r2SCAN gives Ni₅Rh₄Ir (C2/m, no. 12) a saturation magnetisation μ_0M_s of 0.68 T and a spin polarisation P(EF) of -27 %.

r2SCAN predicts that Y₂ZnB₂ (Cmmm, no. 65) has a saturation magnetisation μ_0M_s of 0.075 T and a spin polarisation P(EF) of 2 %.

r2SCAN predicts that O3-NaVS₂ (R3̄m, no. 166) has a saturation magnetisation μ_0M_s of 0.32 T and a spin polarisation P(EF) of 100 %.

r2SCAN+U+rVV10 gives UTiI₆ (C2/m, no. 12) a saturation magnetisation μ_0M_s of 0.14 T.

r2SCAN+U+rVV10 gives CsUVBr6 (P312) a saturation magnetisation μ_0M_s of 0.20 T.

r2SCAN gives NaPb₂PuO₆ (R3, no. 146) a saturation magnetisation μ_0M_s of 0.077 T.

r2SCAN+U gives AgMnV2O7 (C2) a saturation magnetisation μ_0M_s of 0.33 T.

r2SCAN gives LuNpO4 (P4/mmm) a saturation magnetisation μ_0M_s of 0.32 T.

r2SCAN predicts that K₂NpF₆ (Immm, no. 71) has a saturation magnetisation μ_0M_s of 0.23 T.

r2SCAN gives Hf₄Fe₃Zn (P4/mmm, no. 123) a saturation magnetisation μ_0M_s of 0.045 T and a spin polarisation P(EF) of 17 %.

r2SCAN gives CrPd14Te (P4/mmm) a saturation magnetisation μ_0M_s of 0.13 T and a spin polarisation P(EF) of 31 %.

r2SCAN+U+rVV10 gives CsBaCrCl₆ (P312, no. 149) a saturation magnetisation μ_0M_s of 0.11 T.

r2SCAN+U+rVV10 predicts that AlMoBr₇ (Pc, no. 7) has a saturation magnetisation μ_0M_s of 0.077 T.

r2SCAN+U gives Mn₂P₅O₁₅ (P2/c, no. 13) a saturation magnetisation μ_0M_s of 0.38 T and a spin polarisation P(EF) of 100 %.

r2SCAN predicts that Sc₁₁Rh₄ (Fm3̄m, no. 225) has a saturation magnetisation μ_0M_s of 0.017 T and a spin polarisation P(EF) of 4 %.

r2SCAN+rVV10 predicts that NaGa₂I₈ (C2/m, no. 12) has a saturation magnetisation μ_0M_s of 0.019 T and a spin polarisation P(EF) of 8 %.

r2SCAN gives ScHf2Co9 (R-3m) a saturation magnetisation μ_0M_s of 0.86 T and a spin polarisation P(EF) of -53 %.

r2SCAN gives La₂AgSi (Amm2, no. 38) a saturation magnetisation μ_0M_s of 0.080 T and a spin polarisation P(EF) of 50 %.

r2SCAN predicts that SrNi₆As₂ (P4/mmm, no. 123) has a saturation magnetisation μ_0M_s of 0.18 T and a spin polarisation P(EF) of -23 %.

r2SCAN predicts that Gd3Lu13O24 (C2) has a saturation magnetisation μ_0M_s of 0.14 T.

r2SCAN predicts that Ni₂PdPt₅ (P1, no. 1) has a saturation magnetisation μ_0M_s of 0.40 T and a spin polarisation P(EF) of -37 %.

r2SCAN gives Ba₄SnSb (I4₁/amd, no. 141) a saturation magnetisation μ_0M_s of 0.038 T and a spin polarisation P(EF) of 44 %.

r2SCAN+rVV10 predicts that C₈H₂₄N₆NiO₄ (P1̄, no. 2) has a saturation magnetisation μ_0M_s of 0.069 T.

r2SCAN gives MgNiIr₂B (P4/mmm, no. 123) a saturation magnetisation μ_0M_s of 0.17 T and a spin polarisation P(EF) of -63 %.

r2SCAN+rVV10 gives Rb₃U₃GeSe₈ (R3̄m, no. 166) a saturation magnetisation μ_0M_s of 0.17 T and a spin polarisation P(EF) of 100 %.

r2SCAN+U predicts that RbGaUBr6 (P-31c) has a saturation magnetisation μ_0M_s of 0.063 T.

r2SCAN gives MnRh2Ir8 (C2/m) a saturation magnetisation μ_0M_s of 0.16 T and a spin polarisation P(EF) of 4 %.

r2SCAN predicts that Ba₆Zn₂N (P2₁/c, no. 14) has a saturation magnetisation μ_0M_s of 0.030 T and a spin polarisation P(EF) of -9 %.

r2SCAN gives CoNiZnSn (F4̄3m, no. 216) a saturation magnetisation μ_0M_s of 0.31 T and a spin polarisation P(EF) of 11 %.

r2SCAN+U predicts that Na₄LiVCl₈ (Cmmm, no. 65) has a saturation magnetisation μ_0M_s of 0.070 T.

r2SCAN+U+rVV10 gives MnCl₄ (manganese tetrachloride) (P2/c, no. 13) a saturation magnetisation μ_0M_s of 0.31 T.

r2SCAN gives La₂YGa (Cmcm, no. 63) a saturation magnetisation μ_0M_s of 0.053 T and a spin polarisation P(EF) of 24 %.